Simulation summary

Crystal, Symmetry, Case, Functional, Result
Zr5Al3C (zirconium aluminum carbide), P6_3/mcm, (21-32) surface plane, r²SCAN, specific surface energy 1.9 J/m^2
Sc2BiTe (scandium bismuth telluride), Pbcm, (210) surface plane, r²SCAN, specific surface energy 0.8 J/m^2
Y4ZrN5 (yttrium zirconium nitride), I4/m, -, r²SCAN, magnetization M 0.0 μB/atom
Ag3AsS4, Pmn2_1, cadmium interstitial (Cd_i), "the study of a defect (r2SCAN, against HSE06's band edges)", "E_form (mid-gap Fermi level, growth conditions favoring the defect) 1.92 eV; ΔE_f of the interstitial (E_F at mid-gap, μ of the pure element) 0.32 eV"